Simulation summary

crystal  system  theory  remark  result
Pca2₁ Hf0.5Zr0.5O2 with Mg on 6.25% and W on 6.25% of the cation sites  fully relaxed, single Hf14Zr14Mg2W2O64 SQS  hybrid DFT (HSE06)  not checked against measurements  calculated energy gap (counting any defect levels) 4.14 eV
titanium-doped Hf0.25Zr0.75O2 in the polar Pca2_1 phase, Ti on 3.12% of cation sites  zero external stress, single Zr24Hf7TiO64 SQS cell, lowest-lying free (unconstrained) switching path found, 32-f.u. cell  HSE06 on r²SCAN+rVV10 geometries  -  calculated energy gap (at the transition state) 5.01 eV
planar-constrained layered hexagonal phase of Al0.75Sc0.25N with 4.17% of the cations replaced by Ca and 4.17% of the anions by O  fully relaxed, single Al34Sc12Ca2N46O2 SQS  HSE06 on r²SCAN+rVV10 geometries  this method missed its lab check  calculated energy gap (counting any defect levels) 3.14 eV
Ti-doped tetragonal Hf0.5Zr0.5O2 (P42/nmc) with 12.5% of the cation sites substituted  Hf14Zr14Ti4O64 SQS supercell, one configuration, matched to the polar phase's (111) plane at +2% biaxial strain, own lowest-energy orientation  HSE06 on r²SCAN+rVV10 geometries  not checked against measurements; the tetragonal cell is distorted, and is tetragonal only on average  calculated energy gap (counting any defect levels) 4.77 eV